First-principles data

Compound  Space group  Theory  Remark  Mixing enthalpy with respect to I-42m ZnY2GeN4 and I-42m ZnIn2GeN4 [meV/atom]
Zn2Y3InGe2N8  #5  HSE  doubtful: it includes the strain energy of another functional's geometry  -5.374